Crystal, Space group, Theory, Compression modulus [GPa]
SnTiSi2O8, No. 119, SevenNet-l3i5 (machine-learned potential), 217